Computed values

ZrAu5P [P4/mmm] | DFT-PBEsol | energy of formation -0.13 eV/atom
Cd3Zn4Se7 [No. 160] | SevenNet-l3i5 (machine-learned potential) | bulk modulus 50 GPa